{"formula": "amorphous InGaZnO4 of low density (5.24 g/cm³)", "case": "O atom (bonded to 1 In, 2 Ga and 1 Zn at 1.87 to 2.42 Å), defect-free, quenched sample 2", "xc": "r2SCAN with semicore states", "remark": "such values missed their lab check; a learned potential made the glass", "¹⁷O QCC (C_Q) [MHz]": 3.03}